Simulation summary

NaInO2 [R-3m] by rev-vdW-DF2 -> cell volume per atom 12.6 Å^3/atom
Pb2O3 [P2_1/c, No. 14] by revPBE+D3 -> ΔHf -0.95 eV atom⁻¹ [lab value: formation enthalpy -491.7 kJ/mol, or -1.019 eV/atom (298 K)]
schreibersite (Fe3P) by LAK -> ΔHf -0.16 eV atom⁻¹ [lab value: formation enthalpy -39 kcal/mol (298 K)]
cubic GaMo4S8, on the r2SCAN structure by PBEsol with its own U and V -> m_spin(Mo) 0.59 Bohr magnetons